Crystal; Space group; System; Method; Remark; Result
Cs₂Te; Fm3̄m, no. 225; neutral Te vacancy, Te-rich; r2SCAN+rVV10; -; E_form 3.97 eV
Pt2MnSi; Pnma; (100) surface; r2SCAN; -; surface energy per unit area 1.38 J m-2
USbSe₄; C2/m, no. 12; -; r2SCAN+rVV10; -; "maximum local magnetic moment 1.38 Bohr magnetons; saturation magnetization 0.00 T; magnetic energy difference ΔE = E_other − EFM (lowest-energy other order) -12 meV per magnetic atom"
Ca4HfTiO8; Pnnm; (101) surface; r2SCAN; -; surface energy per unit area 0.89 J m-2
Ba₂HgI₆; P2₁/c, no. 14; -; r2SCAN+rVV10; -; mean atomic volume 40.9 Å³/atom
LiNbO3-type LiTaO₃; -; -; r2SCAN; -; net magnetic moment μ 0.00 Bohr magnetons per atom
ordered In₀.₈₇₅Al₀.₁₂₅Sb; F4̄3m, no. 216; H interstitial; the study of a defect (r2SCAN+rVV10, against HSE06's band edges); -; defect formation enthalpy at mid-gap EF under the growth conditions most favourable to the defect 1.80 eV
ordered ZnSn₀.₅Si₀.₅N₂; Pc, no. 7; -; HSE06; -; computed bandgap energy 2.92 eV
CuGaTeS; I2₁2₁2₁, no. 24; -; r2SCAN; -; "theoretical density 5.35 g cm⁻³; decomposition energy ΔEd (compound minus competing phases) 66 meV/atom; cohesive energy 3.45 eV/atom"
LiAlGeSe4; I-4; -; r2SCAN; -; net magnetic moment μ 0.00 Bohr magnetons per atom
Mg₈CoAl₁₅O₃₂; R3̄m, no. 166; -; r2SCAN; -; bulk modulus 201 GPa
CaAg₂Se₂; P3̄m1, no. 164; -; DD-RSH-CAM; -; computed fundamental gap at the DD-RSH-CAM level 1.86 eV
CaHf3N4; P63/mmc; -; PBEsol; -; net magnetic moment μ 0.00 Bohr magnetons per atom
Sr₂MoO₅; Pnma, no. 62; -; r2SCAN+rVV10; -; "G-modulus 56 GPa; Young's modulus (Y) 143 GPa"
La5CuBi3; P63/mcm; (10-12) surface; r2SCAN+rVV10; -; surface energy per unit area 0.94 J m-2
ZnGa2SiAs4; I-42m; (110) surface; r2SCAN+rVV10; -; surface energy per unit area 0.90 J m-2
Tb(SeO₃)Cl; Pnma, no. 62; -; HSE06; -; "electronic contribution to the dielectric constant 2.99; lowest Γ-point optical vibrational wavenumber 41 1/cm; maximum phonon frequency ω_max at Γ (with NAC) 936 1/cm"
NaGaTe₂; I4/mcm, no. 140; -; r2SCAN; -; "theoretical density 4.97 g cm⁻³; decomposition energy ΔEd (compound minus competing phases) 8 meV/atom; cohesive energy 2.83 eV/atom"
BaGa₂As₂; P2₁/c, no. 14; -; derived from a search for surface states (r2SCAN+rVV10); may differ on a face or cut of like energy; surface-to-bulk band gap ratio (semilocal DFT) 79 %
OsCd₈Ge₇P₁₆; I4̄, no. 82; -; r2SCANh; -; "theoretical density 4.89 g cm⁻³; decomposition energy ΔEd (compound minus competing phases) 73 meV/atom"
Ba₃Mo₂O₇; I4/mmm, no. 139; -; HSE06; -; net magnetic moment μ 0.00 Bohr magnetons per atom
ordered CuInTe₀.₅S₁.₅; C2, no. 5; H interstitial; the study of a defect (r2SCAN, against HSE06's band edges); -; defect formation enthalpy at mid-gap EF under the growth conditions most favourable to the defect 1.35 eV
Zr₆Rh₇Al₁₆; Fm3̄m, no. 225; neutral Al vacancy, Al-rich; r2SCAN; -; E_form 2.54 eV
Mg₂Ga₂Se₃S₂; P3̄m1, no. 164; neutral Ga vacancy; r2SCAN+rVV10; -; total magnetic moment difference (cell with one vacancy minus perfect cell) 0.00 Bohr magnetons